DFT results

| Crystal | Symmetry | Theory | Result |
|---|---|---|---|
| Co$_3$RhIr$_4$ | Pmma | r²SCAN | average atomic basin volume of cobalt from Bader analysis 9.6 Å³; average atomic basin volume of rhodium from Bader analysis 13.1 Å³; average atomic basin volume of iridium from Bader analysis 15.7 Å³ |
| Ba$_4$P$_2$O | I4/mmm | r2SCAN+rVV10 | Ba–O nearest-neighbor distance 2.55 Å; Ba–P nearest-neighbor distance 3.17 Å |
| Tl$_3$U$_2$PuSe$_6$ | C2/m | HSE06 | calculated min. direct gap 1.04 eV |
| Hf$_3$Rh$_2$Au$_3$ | P-62m | r²SCAN | mean atomic volume 18.1 Å³ per atom |
| Mg$_3$Pd$_2$In$_2$ | R-3m | r²SCAN | ε$_2$ at 0.5 eV excluding the intraband (Drude) term 39; ε$_2$ at 0.75 eV excluding the intraband (Drude) term 24; ε$_2$ at 1 eV excluding the intraband (Drude) term 21; ε$_2$ at 1.25 eV excluding the intraband (Drude) term 23; ε$_2$ at 1.5 eV excluding the intraband (Drude) term 16; ε$_2$ at 2 eV excluding the intraband (Drude) term 20 |
| KY$_2$AgSe$_4$ | Cmcm | r2SCAN+rVV10 | Ag–Se nearest-neighbor distance 2.58 Å; Y–Se nearest-neighbor distance 2.86 Å; K–Se nearest-neighbor distance 3.15 Å |
| HfV$_2$Pd$_8$ | C2/m | r²SCAN | unsigned on-site spin magnetic moment (V, w/ SOC) 1.82 μ_B |
| LiSbP4O12 | C2/c | r²SCAN | E$_{hull}$ 0.0 meV/atom; crystal binding energy relative to isolated atoms 5.09 eV atom⁻¹; calculated density 3.27 g/cm³; formation enthalpy with spin-orbit coupling -2.207 eV atom⁻¹ |
| Mg2Pd5As2 | P4/mmm | r²SCAN | mean atomic volume 16.6 Å³ per atom |
| Ni$_2$VAl | P4/mmm | r²SCAN | mean atomic volume 12.0 Å³ per atom |
| K6AlBi3 | P21/m | r2SCAN+rVV10 | calculated minimum vertical band gap in the presence of SOC 0.21 eV |
| La$_4$CoCu | P2$_1$/m | r²SCAN | average atomic basin volume of lanthanum from Bader analysis 29.3 Å³; average atomic basin volume of cobalt from Bader analysis 25.8 Å³; average atomic basin volume of copper from Bader analysis 29.1 Å³ |
| cubic perovskite neodymium aluminum oxide | - | r²SCAN | Nd 5d orbital occupancy per atom 1.2; barycentre of the filled part of the Nd 5d band referenced to the valence band edge E$_v$ -2.98 eV; Al 3p orbital occupancy per atom 0.6; barycentre of the filled part of the Al 3p band referenced to the valence band edge E$_v$ -4.34 eV; O 2p orbital occupancy per atom 5.1; barycentre of the filled part of the O 2p band referenced to the valence band edge E$_v$ -2.56 eV |
| VCoPt$_6$ | P4/mmm | r²SCAN | Bader partial charge averaged over V sites 1.44 e; Bader partial charge averaged over Co sites 0.74 e; Bader partial charge averaged over Pt sites -0.36 e |
| Y$_3$AgAu | Cmcm | r²SCAN | Bader partial charge averaged over Y sites 1.27 e; Bader partial charge averaged over Ag sites -1.53 e; Bader partial charge averaged over Au sites -2.08 e |
| SrMgAl$_2$Ge$_2$ | P-3m1 | r²SCAN | reflectance at a wavelength of 450 nm 61 %; reflectance at a wavelength of 550 nm 60 %; reflectance at a wavelength of 633 nm 57 %; reflectance at a wavelength of 650 nm 56 % |